1. Mo [#229], pair of substitutional copper (replacing molybdenum) and interstitial carbon atoms, supercell, N_sites = 108: PBEsol on rescaled r2SCAN geometries (remark: not checked against measurements; the interaction reaches far, so further shells and periodic images may matter; only an order of magnitude, with no vibrational entropy) log₁₀ K_pair at 100 °C (dilute-limit equilibrium ratio of pair concentration to the product of isolated-solute concentrations, all per host atom) 11.2, log₁₀ K_pair at 400 °C (dilute-limit equilibrium ratio of pair concentration to the product of isolated-solute concentrations, all per host atom) 6.3